| formula | system | theory | remark | result |
|---|---|---|---|---|
| clean (110) surface of RuAl | S atom (bonded to 2 C, and to Ru and Al of the surface) of intact adsorbed thiophene, coverage 1.00 × 10¹⁴ cm⁻² | RPBE ΔSCF on r²SCAN+rVV10 geometries | not checked against measurements; at best metastable, as a reacted form is lower | core-level S 2p3/2 binding-energy shift (relative to S bonded to 2 C in gaseous thiophene, after adding the adsorbate-free surface's work function) -2.06 eV |
| bare Pnma-NiSi(010) (shortest cell edge along b) | S atom (bonded to C, and to Si and Ni of the surface) of intact adsorbed COS, coverage 0.89 × 10¹⁴ cm⁻² | r²SCAN ΔSCF on r²SCAN+rVV10 geometries | not checked against measurements; the thin slab distorts; the surface is metastable, as it has a lower form | BE(S 2p3/2) + Φ(adsorbate-free surface) − BE(S 2p3/2, S bonded to C in COS gas) -3.63 eV; ΔBE_initial(S 2p3/2) vs. S bonded to C in COS(g), with Φ of the adsorbate-free surface added 0.33 eV; screening term in ΔEB(S 2p3/2) relative to C-bound S in COS(g), with the adsorbate-free work function φ added to the Fermi-referenced EB -3.96 eV |
| silanol-terminated SiO2 (α-cristobalite, (101) face) with 4.9 single ≡Si–OH sites per nm² | S atom (in Cl3HMoS; bonded to H and Mo) of the adsorbed product of the step O-MoCl4* + H2S → O-MoCl3(SH)* + HCl (earlier: MoCl5 binds at O-H and loses Cl as HCl), coverage 0.61 × 10¹⁴ cm⁻² | HSE06 ΔSCF on r²SCAN+rVV10 geometries | not checked against measurements; the product may have lower forms | ΔBE(S 2p3/2) vs. gas-phase H2S (reference S bonded to 2 H) -1.09 eV |
| Mo(110), with half a layer of O in threefold hollows (2×1) | S atom (bonded to 2 C, and to Mo of the surface) of intact adsorbed thiophene, coverage 0.89 per nm² | RPBE ΔSCF on r²SCAN+rVV10 geometries | not checked against measurements | core-level S 2p3/2 binding-energy shift (relative to S bonded to 2 C in gaseous thiophene, after adding the adsorbate-free surface's work function) -0.89 eV |
| Al2O3 (amorphous, 7.2 surface F per nm²) | S atom (bonded to 2 H, and to Al of the surface; donating an H bond to F) of intact adsorbed H2S, coverage 0.90 × 10¹⁴ cm⁻² | HSE06 ΔSCF on r²SCAN+rVV10 geometries | not checked against measurements; one small patch, and a learned potential made the glass; the surface is metastable, as it has a lower form; a bond of the surface opens | ΔBE(S 2p3/2) vs. gas-phase H2S (reference S bonded to 2 H) 0.99 eV |
| bare Ru(0001) | S atom (in C6H5S; bonded to C, and to 2 Ru of the surface) of reacted PhSH (split into C6H5S (on Ru) and H (on Ru)), coverage 0.99 per nm² | RPBE ΔSCF on r²SCAN+rVV10 geometries | not checked against measurements; other products may be lower | core-level S 2p3/2 binding-energy shift (relative to S bonded to H and C in gaseous PhSH, after adding the adsorbate-free surface's work function) -2.03 eV |
| (2×1)-reconstructed Si(100) surface with one Si–OH and one Si–H per dimer, all Si–OH on the same side of the row | S atom (in CH4O2S, which has no bond to the surface; bonded to 2 O and C) of reacted MeSO3H (split into CH4O2S (with no bond to the surface) and O (on Si)), coverage 0.85 × 10¹⁴ cm⁻² | HSE06 ΔSCF on r²SCAN+rVV10 geometries | not checked against measurements; other products may be lower | ΔEB(S 2p3/2) relative to gas-phase MeSO3H (S bound to 3 O and C) -4.17 eV |
| clean (100) surface of TiN | S atom (bonded to 2 H, and to Ti of the surface) of intact adsorbed H2S, coverage 0.86 × 10¹⁴ cm⁻² | RPBE ΔSCF on r²SCAN+rVV10 geometries | not checked against measurements | shift in S 2p3/2 core ionisation energy (binding energy plus adsorbate-free surface work function) relative to sulfur attached to 2 H in H2S gas -3.05 eV |
| clean C54 TiSi2(001) surface | S atom (bonded to H and C, and to Ti of the surface) of intact adsorbed EtSH, coverage 0.64 × 10¹⁴ cm⁻² | r²SCAN ΔSCF on r²SCAN+rVV10 geometries | not checked against measurements; the thin slab distorts; the surface is metastable, as it has a lower form | core-level S 2p3/2 binding-energy shift (relative to S bonded to H and C in gaseous EtSH, after adding the adsorbate-free surface's work function) -1.46 eV; initial-state part of the S 2p3/2 shift (relative to S bonded to H and C in gaseous EtSH, after adding the adsorbate-free surface's work function) 1.40 eV; final-state (screening) part of the S 2p3/2 shift (relative to S bonded to H and C in gaseous EtSH, after adding the adsorbate-free surface's work function) -2.86 eV |
| a-HfO2 with OH coverage of 6.7 nm⁻² | S atom (bonded to H and C, and to Hf of the surface) of intact adsorbed BuSH, coverage 0.84 × 10¹⁴ cm⁻² | PBEsol ΔSCF on r²SCAN+rVV10 geometries | not checked against measurements; one small patch, and a learned potential made the glass | core-level S 2p3/2 binding-energy shift (relative to S bonded to H and C in gaseous BuSH) -0.96 eV |
| hydroxylated monoclinic ZrO2(-111), with 4.5 bridging OH per nm² | S atom (in CH3O3S; bonded to 3 O and C) of reacted MeSO3H (split into CH3O3S (on Zr) and H (on O)), coverage 0.75 per nm² | r²SCAN ΔSCF on r²SCAN+rVV10 geometries | not checked against measurements; other products may be lower | ΔEB(S 2p3/2) relative to gas-phase MeSO3H (S bound to 3 O and C) -1.28 eV; initial-state part of the S 2p3/2 shift (relative to S bonded to 3 O and C in gaseous MeSO3H) 0.24 eV; final-state (screening) part of the S 2p3/2 shift (relative to S bonded to 3 O and C in gaseous MeSO3H) -1.52 eV |
| bare Co(0001) | S atom (in C4H4S; bonded to C, and to 2 Co of the surface) of reacted thiophene (rearranged), coverage 1.19 per nm² | r²SCAN ΔSCF on r²SCAN+rVV10 geometries | not checked against measurements; other products may be lower | core-level S 2p3/2 binding-energy shift (relative to S bonded to 2 C in gaseous thiophene, after adding the adsorbate-free surface's work function) -2.62 eV; initial-state part of the S 2p3/2 shift (relative to S bonded to 2 C in gaseous thiophene, after adding the adsorbate-free surface's work function) 0.81 eV; final-state (screening) part of the S 2p3/2 shift (relative to S bonded to 2 C in gaseous thiophene, after adding the adsorbate-free surface's work function) -3.43 eV |